DFT results

| Compound | Case | Theory | Shortest bond from adsorbate Ru to surface Ru [Å] | Shortest bond from adsorbate C to surface Ru [Å] | Longest Ru-C bond length within the adsorbate [Å] | Longest C-C bond length within the adsorbate [Å] |
|---|---|---|---|---|---|---|
| Ru(CH2C(CH)CH2)(C6H6) adsorbed on Ru(0001) precovered with 12.6 O per nm² | lateral cell area: 1.59 nm² | rev-vdW-DF2 | 2.66 | 2.14 | 2.28 | 1.46 |